{"formula": "AlAs2FeO6", "sg": "R3m", "xc": "PBEsol0", "largest atomic spin magnetic moment [μB]": 4.215}
{"formula": "CuO6Pb2Te", "sg": "I4/m", "xc": "r2SCAN meta-GGA", "largest atomic spin magnetic moment [μB]": 0.684}